VPtGe (space group P2₁/m, #11), (100) plane strained biaxially by +1.5% / PET-OMat-S (machine-learned potential) (remark: without LO-TO splitting) / highest zone-center phonon: 278 cm-1
Mg₂PtZn (space group P4/mmm, #123) / r2SCAN+SOC / formation energy: -0.5 eV/atom
lithium aluminum disulfide (space group P-3m1, #164) / PET-OMAD-S (machine-learned potential) / volume: 16 Å³/atom
MgCd₅S₂Te₄ (space group P3m1, #156) / r2SCAN+D3(BJ)-ATM (remark: without LO-TO splitting) / highest zone-center phonon: 369 cm-1
Ag₃Al₅ (space group P4mm, #99) / MS-B86bl / volume: 16 Å³/atom
Cs2KRbAu2P2 (space group Pm) / AM05 / formation energy: -0.4 eV/atom
VNb₂ (space group P-3m1, #164) / hybrid DFT (HSE06) / calculated band gap: 0.0 eV
CaCu4P2 (space group R-3m) / DFT (PBEsol) / elastic constant C33: 148.9 GPa / elastic constant C44: 36.16 GPa / Poisson's ratio (Hill average): 0.346 / longitudinal speed of sound in a polycrystal: 5.092 km/s / transverse speed of sound in a polycrystal: 2.468 km/s / elastic Debye temperature: 339.9 K
Sr₂Cu (space group I4/mmm, #139) / DFT (r2SCAN) / resistivity at 300 K: 24 μΩ cm
HfCuSn (space group P6₃mc, #186), -2% [1-100] uniaxial strain / r2SCAN+SOC / calculated band gap: 0.0 eV
ScCuSn (space group P6₃mc, #186), fixed ScPtSn cell / WC / density of states within about 0.2 eV of the Fermi level: 0.212 states/eV per atom
In₂Al₅As₆Bi (space group R3m, #160) / HISS / calculated band gap: 0.0 eV
MoSi2-type Cr₂Al, (110) plane strained biaxially by +0.8% / DFT (PBEsol) / lowest optical phonon at the zone centre (negative if imaginary): 211.9 cm⁻¹
CaMgZnAl (space group F-43m), at 4.5 GPa / hybrid DFT (HSE06) / calculated band gap: 0.0 eV
Hf₃Ru₂Au (space group P4/mmm, #123), fixed Hf₃Ru₂Cu cell / DFT (r2SCAN) / lowest optical phonon at the zone centre (negative if imaginary): 59.49 cm⁻¹
BiInO3 (space group R3c) / DFT (LDA) (remark: doubtful: it includes the strain energy of another functional's geometry) / formation energy: -1.7 eV/atom
CsLuSeTe (space group R3m, #160) / DFT (r2SCAN) / calculated band gap: 1.7 eV
Fe₃Sn₂Pb (space group P-6m2, #187) / BEEF-vdW / density of states within about 0.2 eV of the Fermi level: 0.675 states/eV per atom / spin polarisation near the Fermi level: -14.03 % / largest spin moment on one atom: 2.366 μB
Li₂AuH₅ (space group I4mm, #107) / PET-OMat-S (machine-learned potential) / volume: 10 Å³/atom
delafossite LaCuO₂ (space group R-3m, #166), (0001) plane strained biaxially by -1.2% / hybrid DFT (HSE06) / calculated smallest direct gap: 4.019 eV / energy relative to the unstrained cell: 2.964 meV/atom / mean in-plane stress, positive in tension: -2.220 GPa
La₂Ge₂Se (space group R-3m, #166), fixed La₂Ge₂Te cell / hybrid DFT (HSE06) (remark: without LO-TO splitting) / highest zone-center phonon: 160 cm-1
Ga3AlPAs3 (space group Pmm2), +1.5% biaxial strain in the (001) plane / DFT (PBEsol) / lowest optical phonon at the zone centre (negative if imaginary): 67.94 cm⁻¹
CGe₃Si (space group Imm2, #44) / DFT (PBEsol) / transverse speed of sound in a polycrystal: 3.562 km/s / elastic Debye temperature: 453.1 K
Pb3Sn3SeS5 (space group Cm), +1.5% biaxial strain in the (100) plane, other dimensions held / DFT (LDA) / calculated smallest direct gap: 0.517 eV